Computed values

Crystal; Space group; Case; Functional; 3rd-order/2nd-order force ratio in percent for thermal displacements with classical statistics; 4ph percentage of the scattering rate of heat-carrying modes; Percentage contribution of tunneling to thermal conductivity
Mn2SiSe4; Pnma; at 300 K; DFT-r2SCAN; 19; 8; 16